compound	space group	functional	remark	theoretical smallest direct gap [eV]
SrSnH6	Fm-3m	MN15-L	-	1.939
InB3P4	Cm	HSE06	doubtful	0.903